Calculated properties

1. triclinic C30H28N2O4S4 (P-1): r2SCAN+rVV10 ⟨V_Bader⟩(C) 9.2 Å^3, ⟨V_Bader⟩(H) 6.6 Å^3, ⟨V_Bader⟩(O) 18.2 Å^3, ⟨V_Bader⟩(N) 11.6 Å^3, ⟨V_Bader⟩(S) 24.4 Å^3
2. orthorhombic Ta5Nb6Au (Immm): DFT-r2SCAN product of resistivity and electron mean free path along the least favourable axis 11.3 ×10⁻¹⁶ Ω m²